First-principles data

heavily tin-doped β-Ga2O3 (C2/m) with dopants occupying 4.17% of the gallium sites (1.6×10²¹ atoms/cm³), neutral impurity under periodic boundary conditions, site surrounded by 6 O, site-symmetry group m (Cs), cell held at the undoped r2SCAN lattice, without spin-orbit coupling by TASK on r²SCAN geometries (remark: not checked against measurements) => Fermi-surface band velocity as a fraction of the undoped band's, corrected for folding by the dopant superlattice 0.99, spectral weight of the unfolded band at the Fermi surface 91 %, contribution of tin orbitals to the band on the Fermi surface (FS) 8.7 %, band weight on replaced host atom (undoped, at FS) 2.1 %
La,Ta-codoped polar orthorhombic ZrO2 (Pca2₁) with 12.5% La and 12.5% Ta on the cation sites, unstressed, one Zr24La4Ta4O64 SQS, uniform polarization inversion, polar → tetragonal → reversed polar by r²SCAN+rVV10 (remark: this method missed its lab check; the polar phase is strongly distorted; real films switch at far lower fields) => Ec,int from the path's maximum slope, forward direction 6.2 MV/cm, Ec,int from the path's maximum slope, backward direction 7.3 MV/cm
zinc-blende GaAs (space group F-43m), Ru on Ga's site, net spin 0 μB at charge +1 and 1 μB at charge 0 by HISS (remark: this method missed its lab check) => (0/+1) thermodynamic transition level above the valence band edge 0.61 eV, (0/+1) thermodynamic transition level below the conduction band edge 1.10 eV
alpha-quartz silica, Ir_i defect, overall spin moment 1 μB when the defect charge is +2, 2 μB when it is +1, metastable arrangement when it is +1 by HISS (remark: a lower electronic state was found; such values missed their lab check) => 0 K emission peak width (FWHM) for capture of a CBM electron by the +2 charge state 0.65 eV, free-to-bound emission linewidth at 0 K (hole capture in charge state +1) 0.53 eV
otherwise Cl-terminated Si(001)-(2×1), reaction Si3H8(g) → Si2H5* + SiH3* (dissociative adsorption) at the two atoms of one dimer (bare Si and bare Si), periodic cell with a 2.36 nm² cross section by r²SCAN+rVV10 => Δμ⊥ per cell (TS minus unreacted surface, positive toward vacuum) 0.43 e Å, change in the cell's outward dipole (with the products adsorbed, from the surface before the step) 0.20 e Å
amorphous 4:1:1 indium-gallium-zinc oxide, O atom (bonded to 2 In and 1 Ga; to 3 In and 1 Ga without the defect; 2.66 Å from the defect) at an O vacancy holding one H (charge -1; as H on metal; the missing O was bonded to 2 In, 1 Ga and 1 Zn; nearest metals Zn at 1.8 Å, In at 1.8 Å, Zn at 2.5 Å, In at 2.7 Å and In at 3.5 Å) by HSE06 on r²SCAN geometries (remark: such values missed their lab check; a learned potential made the glass; it may ionize in a larger cell; metals trap two of the electrons, and in HSE06 such forms are almost never as stable as charge +1) => C_Q (e²qQ/h) of ¹⁷O 3.84 MHz
the gas-phase dissociative ionization e⁻ + NbF5(AsH3) → NbF5⁺ + AsH3 + 2 e⁻ by PBE0-D3(BJ)//ωB97X-D3(BJ) (remark: not checked against measurements) => minimum energy thermochemically required for the reaction at 0 K 13.51 eV
amorphous 5:1:6 indium-gallium-zinc oxide, O atom (bonded to 2 In and 2 Zn; to 1 In and 3 Zn without the defect; 2.29 Å from the defect) at an O vacancy holding one H (charge -1; as H on metal; the missing O was bonded to 1 In and 3 Zn; nearest metals Zn at 1.6 Å, Zn at 1.8 Å, In at 2.0 Å, Zn at 2.2 Å and Zn at 3.1 Å) by r²SCAN (remark: not checked against measurements; a learned potential made the glass; it may ionize in a larger cell; metals trap two of the electrons, and in HSE06 such forms are almost never as stable as charge +1; without the cell's charged background, about 0.2 eV higher per unit of positive charge; with the core hole its sign may differ) => O 1s binding energy shift in the initial-state approximation, relative to the O mean in the pristine film -0.55 eV, O 1s binding energy shift without final-state effects, relative to the same atom in the absence of the defect -0.12 eV
amorphous phase of Si3N4, one He atom, guest in the most stable position of one cell, its centre 2.45 Å from the nearest atom of the empty glass, nearest guest–host pair He–N at 2.49 Å by PBE0-D3(BJ) on r²SCAN+rVV10 geometries (remark: not checked against measurements; a learned potential made the glass) => incorporation energy E_inc (free-gas reference, negative means bound) 0.16 eV
Ge–O bond cleavage in Ge(OH)2F-OGe(OH)3 (a cluster model of GeO2) by HCl in aqueous solution, explicit solvation by 3 extra waters, 1 molar etchant in preassociated form, associative channel by r²SCAN-D4/SMD//B3LYP-D4 (remark: this method missed its lab check; the change with temperature is unreliable) => log10 of the per-bond transition state theory rate in s⁻¹ at 80 °C with 1 M preformed etchant complex 7.2
H interstitial in 2:2:1 (In:Ga:Zn) amorphous In-Ga-Zn oxide, model 5 (168 atoms/cell) by HSE06 + transition-state theory with r²SCAN prefactors (remark: a learned potential made the glass; the activation energy is too high, to judge by measurements) => activation energy for defect diffusion (charge +1, 100–400 °C) 1.28 eV, base-10 logarithm of the diffusivity prefactor D0 in cm²/s in the +1 charge state, 100–400 °C -0.8
the reaction SiHOH* → OH* + SiH* on Ru(10-11) by RPBE//rev-vdW-DF2 => barrier height from the adsorbed reactant to the transition state 0.91 eV
amorphous 1:3:2 indium-gallium-zinc oxide, O atom (bonded to 1 In, 1 Ga and 1 Zn; 2.15 Å from the defect) at an O vacancy (charge +2; the missing O was bonded to 3 Ga; nearest metals Ga at 1.7 Å, Ga at 1.9 Å, Zn at 3.1 Å, Zn at 3.3 Å and Ga at 3.4 Å) by r²SCAN (remark: not checked against measurements; a learned potential made the glass; includes a lasting rearrangement of the glass; without the cell's charged background, about 0.2 eV higher per unit of positive charge; with the core hole its sign may differ) => O 1s binding energy shift in the initial-state approximation, relative to the O mean in the pristine film 0.26 eV, O 1s binding energy shift without final-state effects, relative to the same atom in the absence of the defect 0.53 eV
InGaZnO4 (amorphous, quench rate = 3 K/ps), Zn atom (bonded to 4 O; 3.88 Å from the defect) at interstitial H (charge +1; as a hydroxyl; nearest metals Zn at 2.4 Å, In at 2.6 Å, In at 2.7 Å, Zn at 2.9 Å and Zn at 3.0 Å) by r²SCAN (remark: such values missed their lab check; a learned potential made the glass) => ⁶⁷Zn NMR quadrupolar coupling parameter C_Q 34.7 MHz, EFG asymmetry parameter η 0.49
4H-silicon carbide, nearest-neighbor H_i–O_C pair, 4H polytype, charge 0, spin 1/2, on the quasi-cubic site of C, about C1 symmetry, nucleus: Si with 1 H at 1.55 Å and 3 C at 1.86 to 1.90 Å, 3.29 Å from the atom with the most spin by HSE (remark: this charge is never the stable one; the isotropic part lacks core polarization) => eigenvalue of A(²⁹Si) closest to zero -219 MHz, ²⁹Si principal hyperfine coupling constant (intermediate in magnitude) -219 MHz, ²⁹Si principal hyperfine coupling constant of largest magnitude -289 MHz
otherwise bare In2O3(111) slab in the bixbyite structure carrying 6.8 adsorbed HBr per nm², lateral cell area of 1.78 nm² by rev-vdW-DF2//r²SCAN+rVV10 (remark: a rebuilt layer, which a real surface needn't reach) => ΔV_vac relative to the unmodified surface, referenced to the bulk-like potential in the slab interior 1.34 eV
isolated neutral Sc–As diatomic system, lowest-lying state found, unrestricted orbitals by scalar-relativistic ωB97M-V (remark: unlike r2SCAN's) => net number of unpaired spins at a separation of 1.3 Å 0.00
the reaction BBr3* → BBr2* + Br* on W(110) by rev-vdW-DF2 (remark: this method missed its lab check; the saddle is mainly another motion than the bond's breaking) => barrier height from the adsorbed reactant to the transition state 0.07 eV, transition-state energy relative to the gas-phase reactant -0.73 eV
InGaZnO4:W (R3m, 11.1% substitution on the Ga site, [W] = 1.4×10²¹ cm⁻³), ordered uncharged dopants of point symmetry m, crystal with separate gallium and zinc layers, r2SCAN-optimized lattice of the undoped material, spin-orbit effects ignored by HSE06 on r²SCAN geometries (remark: not checked against measurements; another form is close in energy, and other methods may prefer it; one dopant per cell can't show mixed charge states) => free-electron-to-donor ratio n/ND 1
slab model of the tetragonal HfO2 (001) surface (P42/nmc, free-standing, 6 cation layers), Miller indices referred to a 3.6 × 3.6 × 5.2 Å cell, 2 NH3 adsorbed per 25 Å² surface cell on each side by HSE06 on r²SCAN+rVV10 geometries (remark: not checked against measurements; it may have no barrier to the lower form; sensitive to the arrangement of H; only metastable) => absolute value of the vacuum-level discontinuity across the film 0.01 eV, Δ(E_vac − E_VBM) relative to the bare film (bulk VBM, mean of the two faces) -3.76 eV
substitutional B at the Si site 2.1 Å below the Sc-terminated ScSi(010) surface, axes c < a < b by RPBE on rescaled rev-vdW-DF2 geometries (remark: the same calculation in rev-vdW-DF2 missed its lab check on pure metals; run without spin, though it may be magnetic; reference state: run without spin, though it may be magnetic) => segregation energy relative to the equivalent site 5.4 Å below the surface (negative if this site is favored) -0.01 eV
clean Ge(001)-2x1 with its in-plane lattice constant changed by +1.5%, reaction Si2H6(g) → SiH3* + SiH3* (dissociative adsorption; the two halves go to facing atoms of two dimer rows) at whichever two nearby dimer atoms give the lowest path (bare Ge and bare Ge), 2.64 nm² slab cell by RPBE//r²SCAN+rVV10 (remark: r2SCAN+rVV10 missed its lab check on barriers; a lower path may exist) => activation barrier relative to the adsorbed state 1.04 eV, transition-state energy relative to the separated reactants 1.40 eV, overall reaction barrier, maximum energy rise from any state to a subsequent state 1.40 eV
wurtzite GaN (space group P63mc), N on Ga's site, charge +3, spin 1/2, about Cs symmetry by PBEsol on HSE06 geometries => N↑ − N↓ summed over all Ga atoms 0.01 electrons, N↑ − N↓ summed over all N atoms 0.99 electrons
aq. HO2⁻ oxidation of GeH2(SiH3)-SiH3 (Ge-Si bond, cluster model for SiGe), 6 additional explicit water molecules, 1 M etchant, stepwise oxidation by B3LYP-D4/C-PCM (remark: this method missed its lab check; ωB97M-V's barriers for Ge and SiGe are far above those from measured etch rates) => increase in Gibbs energy at 25 °C across the pair of points setting the barrier in ωB97M-V 57.2 kJ mol⁻¹